Computed values

Within r²SCAN, cubic ZrO is found to have a heat of formation of -2.5 eV/atom.
orthorhombic SiS2 was studied in PBE+D3(BJ), where its shear modulus (VRH average) equals 7.55 GPa, its Hill Young's modulus E_H equals 19.71 GPa and its Poisson's ratio (Voigt–Reuss–Hill average) equals 0.305.